DFT results

Compound & Symmetry & Method & Remark & Result \\
\hline
monoclinic Ru2NaKO6 & C2/c & HSE06 & not the ground state & magnetic moment per atom 0.20 Bohr magnetons per atom \\
tetragonal Sc2YN3 & P4/nmm & MS-PBEl & - & direction-averaged hole mass m_h (harmonic mean) 0.359 m0 \\